## AlPtGe (No. 216)
PET-OMAD-S (machine-learned potential) results
lowest Γ-point phonon frequency excluding acoustic modes (imaginary reported as negative): 164.0 cm⁻¹

## KLa2NbO6 (C2/m), +3% biaxial strain in the (010) plane
Hartree-Fock results
strain-induced change in total energy: 16.62 meV per atom
average in-plane stress (tensile positive): 4.895 GPa

## ZnBeS2 (No. 115), (001) plane strained biaxially by -1.5%
PBEsol results
strain-induced change in total energy: 3.308 meV per atom
average in-plane stress (tensile positive): -1.964 GPa

## SrLiAs (No. 129), at the lattice parameters of LiSrP
HSE06 results
theoretical E_g^dir: 1.312 eV

## Ni2Pt2V (No. 12)
PBEsol results
remark: without LO-TO splitting
ω_max(Γ): 245 cm⁻¹

## Pb2SiO4 (No. 139)
HISS results
remark: doubtful: the cell is unstable against strain in DFT
C11: 192.8 GPa
C12: 99.00 GPa
C13: 39.98 GPa
C33: 48.21 GPa
C44: -82.21 GPa

## InPt2Ba (No. 166)
HSE06 results
formation enthalpy: -0.81 eV atom⁻¹

## NbAgRb2O4 (No. 82)
SCAN+rVV10 results
V/N: 18.9 Å^3/atom